Within DFT (PBEsol), MgB2GeN4 [I-42m] is found to have a bulk modulus of 245 GPa.
Within DFT (PBEsol), Be1 Te4 Zn3 [P-43m, No. 215] (under biaxial strain of -0.75% in the (111) plane) is found to have a volume of 26 Å³/atom.